DFT results

Formula & Space group & Case & Method & Calculated E_gap [eV] \\
\hline
Ba8Au2P & C2/m, no. 12 & (100) facet, 19.9 Å thin film & DFT-HSE06 & 0.00 \\
Fe5Pt4Pd & P4/mmm, no. 123 & (101) facet, 10.6 Å thin film & DFT-HSE06 & 0.00 \\
ZrTiNbN3 & C2/c & (010) surface, 4.7 Å film & DFT-HSE06 & 0.00 \\
SbP & R3m & sheet, 5 layers & rVV10 & 0.00 \\